Simulation summary

scission of surface-bound Zn(C2H5)2 into surface-bound Zn(C2H5) and C2H5 on Ru(0001) predosed with Cl to 5.9 atoms/nm², periodic surface cell of 1.02 square nanometres | rev-vdW-DF2 (remark: this method missed its lab check on clean surfaces' barriers; no saddle was found on the path) | E_max of the proposed path vs. gas-phase reactant: -1.02 eV